Calculated properties

With rigid-ion Morse (force field), we obtain for Sr<sub>2</sub>ZrSnO<sub>6</sub> [#225] an energy relative to the P4/mbm structure of 7.95 meV/atom.